- tungsten (W) (Im-3m), random distribution of Pt on the W sublattice, N_defects/N_sites = 12.0/100: PBEsol root-mean-square displacement of the atoms from their lattice sites 0.09 Å, largest principal strain against the perfect crystal at equal volume (in any cell, uncertain by up to 2 points) 0.6 %